Simulation summary

Compound & System & Functional & Formation energy [eV] \\
\hline
Heusler Pd$_{2}$ZrAl & neutral V$_{\mathrm{Pd}}$ defect, Pd-rich & DFT-r2SCAN & 1.21 \\